Computed values

Q: What does r2SCAN meta-GGA give for SrTiGe3 in P63/mmc?
A: The CIELAB lightness is 75, the redness (a*) is -3, the CIE b* is 0.00 and the CIELAB chroma C* is 3.

Task: estimate the r2SCAN meta-GGA result for Sr2ZrIrO6 in I4/m, #87.
Answer: CIELAB lightness 45, redness (a*) -2, CIE b* -6 and CIELAB chroma C* 7

Task: estimate the r2SCAN meta-GGA result for ScNiP in Pnma, #62.
Answer: CIELAB lightness 75, redness (a*) 2, CIE b* 3 and CIELAB chroma C* 3

Q: What does r2SCAN meta-GGA give for ZrCuIn in P-62m, #189?
A: The CIELAB lightness is 77, the redness (a*) is 0.00, the CIE b* is 1 and the CIELAB chroma C* is 1.

Task: estimate the r2SCAN meta-GGA result for FeCoB2 in Pmn21, #31.
Answer: CIELAB lightness 79, redness (a*) -1, CIE b* 7 and CIELAB chroma C* 7

Task: estimate the r2SCAN meta-GGA result for TmRu3B2 in P6/mmm, #191.
Answer: CIELAB lightness 75, redness (a*) 10, CIE b* 4 and CIELAB chroma C* 11

Task: estimate the r2SCAN meta-GGA result for Y2Zn4Ga3Al in P-4m2, #115.
Answer: CIELAB lightness 80, redness (a*) -1, CIE b* 1 and CIELAB chroma C* 2

Q: What does r2SCAN+rVV10 give for ZrNbTe4 in C2/m, #12?
A: The CIELAB lightness is 64, the redness (a*) is 1, the CIE b* is 2 and the CIELAB chroma C* is 3.

Q: What does r2SCAN+rVV10 give for La3Si3Cl2 in C2/m?
A: The CIELAB lightness is 67, the redness (a*) is 2, the CIE b* is -1 and the CIELAB chroma C* is 2.

Q: What does r2SCAN meta-GGA give for V4WRh in C2/m, #12?
A: The CIELAB lightness is 83, the redness (a*) is 0.00, the CIE b* is 4 and the CIELAB chroma C* is 4.

Task: estimate the r2SCAN meta-GGA result for V3As2 in P4/m.
Answer: CIELAB lightness 75, redness (a*) 2, CIE b* 2 and CIELAB chroma C* 2

Q: What does r2SCAN meta-GGA give for Mg5GaAl2 in Cmcm?
A: The CIELAB lightness is 95, the redness (a*) is 0.00, the CIE b* is 0.00 and the CIELAB chroma C* is 0.00.